r2SCAN molecular dynamics run on Si0.5Ge0.5(100)-(2×1), with one H on each dimer atom, then modified (added HF: 3.3 per nm²), recoil ejection of GeHSiF3 from the surface, kick along the outward normal to the group GeHSiF3 as a whole, which has 2 Ge-Ge bonds to the surface and whose Ge lies 3.13 Å below the highest atom, 1.22 nm² cell at 0 K, one trajectory after a recoil of 6.279 eV finished: ΔE_pot(t = 316.3 fs) = 4.34 eV
r2SCAN molecular dynamics run on Si(100)-(2×1) bearing one H on each dimer atom, 3.4 per nm² of these then exchanged for F, one impact of a neutral 25 eV Ar atom, θ_i = 0°, b = 1.44 Å from F at +1.5 Å and 1.75 Å from Si at 0 Å relative to the top, T_slab = 0 K, depth positive below the host's top atom and negative above (remark: one trajectory, not a mean) finished: ΔE_pot(t = 1.2 fs) = -0.01 eV, ΔE_pot(t = 7.1 fs) = 0.09 eV, ΔE_pot(t = 13 fs) = 0.93 eV, ΔE_pot(t = 19 fs) = 3.25 eV, ΔE_pot(t = 25.4 fs) = 3.04 eV, ΔE_pot(t = 32.1 fs) = 2.45 eV
r2SCAN molecular dynamics run on hydroxylated m-HfO2 (-111) bearing 2.3 on-top and 2.3 bridge-bonded OH/nm², after replacement of OH by Cl at 4.6/nm², one impact of a neutral 25 eV Ar atom, 0° off-normal, 0 K slab, initial line of flight 0.71 Å from Cl (1.5 Å above z = 0) and 0.86 Å from Hf (0.8 Å below), depth z positive into the slab from the outermost host atom (remark: one trajectory, not a mean) finished: ΔE_pot(t = 1.2 fs) = -0.01 eV, ΔE_pot(t = 7.1 fs) = 0.09 eV, ΔE_pot(t = 13 fs) = 1.06 eV, ΔE_pot(t = 19 fs) = 5.68 eV, ΔE_pot(t = 24.2 fs) = 10.21 eV, ΔE_pot(t = 27.2 fs) = 9.42 eV